formula	space group	functional	remark	heat of formation [eV atom⁻¹]	experiment
ScInB2O6	R-3, #148	hybrid DFT (HSE06)	-	-2.67	-
AlSF	Amm2	RPA@r2SCAN	-	-2.05	-
manganese chromium fluoride (MnCrF6)	R-3, #148	DFT (PBEsol)	-	-2.48	-
Cu2CdGeS4	Aem2, #39	WC	doubtful: it includes the strain energy of another functional's geometry	-0.43	-
Ti-Pd compound TiPd7	P-6m2, #187	MS-B86bl	-	-0.35	-
Pb2OF2	P42/nmc, #137	SevenNet-l3i5 (machine-learned potential)	-	-1.92	-
platinum palladium selenide (Pt3PdSe8)	R-3m, #166	HSE06+D3(BJ)	doubtful: it includes the strain energy of another functional's geometry	-0.38	-
chromium sulfide (Cr3S4)	R-3, #148	DFT (r2SCAN)	-	-0.61	Cr3S4 (brezinaite, C2/m): formation enthalpy -599.2 kJ/mol (298.15 K)
Tl2LiCrH6	P-3m1	WC	-	0.11	-
Y-Sc-Zn compound YScZn6	P4/mmm, #123	hybrid DFT (HSE06)	doubtful: it includes the strain energy of another functional's geometry	-0.22	-
PBr5	P4/nmm, #129	HSE06+D3(BJ)	doubtful: it includes the strain energy of another functional's geometry	-0.42	PBr5 (Pbcm): formation enthalpy -64 kcal/mol
LuInTe3	Cmc21	HSE06+D3(BJ)	doubtful: it includes the strain energy of another functional's geometry	-0.93	-